Simulation summary

According to r2SCAN+rVV10, CsLi4Cl5 (P-4m2) has a formation energy of -2.1 eV/atom.
According to r2SCAN+rVV10, K6 Po2 Te1 (I4/mmm) has a formation energy of -1.1 eV/atom.